Simulation summary

When C₁₀H₆N₂O₄ (C2/c) is calculated with r2SCAN+rVV10, the energy spacing of the two uppermost valence bands is 0.00 eV.